Simulation summary

DFT (r2SCAN) predicts that the calcium magnesium chromium nitride CaMg2CrN4 (Pmn2_1) (remark: signs depend on the cell's orientation) has an ionic part of the EO coefficient r33 of 0.16 pm/V, an ionic part of the EO coefficient r13 of -0.03 pm/V, an ionic part of the EO coefficient r51 of 0.34 pm/V, an ionic part of the EO coefficient r23 of 0.22 pm/V and an ionic part of the EO coefficient r42 of 0.35 pm/V.
DFT (r2SCAN) gives the indium tin oxide In4Sn3O12 (P1) a frequency ω of the strongest infrared-active mode of 418 cm-1, an IR intensity of the most intense mode of 1301 km/mol, a sum of IR intensities of 13252 km/mol and a highest LO frequency of the IR-active modes of 715 cm-1.